Computed values

the reaction CH3CH(CH3)OH* → CH3CH(CH3)O* + H* on Mo(110) precovered with 1.7 PhEt per nm², 1.75 nm² cell, PhEt: ethylbenzene by RPBE//rev-vdW-DF2 (remark: the search may have missed a lower arrangement of the layer; any barrier to entering the layer is left out) → energy of the activated complex relative to the reactant in the gas phase 0.63 eV
surface reaction (CH3)2NNH2_ads → CH3N(CH2)NH2_ads + H_ads on Rh(111) with 9.9 × 10¹⁴ cm⁻² of preadsorbed F, in-plane cell area 1.01 nm² by r²SCAN+rVV10//rev-vdW-DF2 (remark: the same calculation in rev-vdW-DF2 missed its lab check on clean surfaces' barriers; any barrier to entering the layer is left out; the slab's lower magnetic state isn't used) → energy of the activated complex relative to the reactant in the gas phase -2.80 eV
dissociation of adsorbed Ru(CH2CHCHCH2)(CO)3 to adsorbed Ru(CH2CHCHCH2)(CO)2 and CO on the Ru(0001) surface with NH preadsorbed at a coverage of 7.5 nm⁻², in-plane cell area 1.59 nm² by r²SCAN+rVV10//rev-vdW-DF2 (remark: the same calculation in rev-vdW-DF2 missed its lab check on clean surfaces' barriers; the layer has a lower arrangement that the search missed) → energy of the activated complex relative to the reactant in the gas phase -3.23 eV